LDA run on wurtzite GaN with Y on 33.3% of the cation sites, (0001) film at 0% biaxial strain, one quasi-random Ga32Y16N48 cell (remark: not checked against measurements) finished: a lattice parameter = 3.367 Å, lattice parameter c = 5.244 Å
r2SCAN+rVV10 run on Lu-substituted wurtzite Al₀.₈₃Sc₀.₁₇N (4.17% cation-site substitution), no applied stress, one SQS realization with cell contents Al₃₈Sc₈Lu₂N₄₈ (remark: not checked against measurements) finished: a lattice parameter = 3.204 Å, lattice parameter c = 5.024 Å